DFT results

At the DFT (r2SCAN) level, Rh on CdZnTe2(110) shows an interfacial energy of 0.83 J/m^2.